Simulation summary

We ran PET-MAD-S 1.6 (machine-learned potential) on E-phase TiNiSi (+3% (100) biaxial strain) and found that its strain energy is 20.83 meV/atom and its mean biaxial stress (tension positive) is 8.214 GPa.